DFT results

crystal  symmetry  method  remark  energy of formation [eV/atom]
MnInCd  Pmmm  PBEsol  -  0.2
V₂NbMoSi₄  Pmm2  LDA  doubtful: it includes the strain energy of another functional's geometry  -0.4
Cs3KH4  Cmmm  r2SCAN  -  -0.3
Ga₂SeTe₂  Cc  r²SCAN+SOC  doubtful: it includes the strain energy of another functional's geometry  -0.5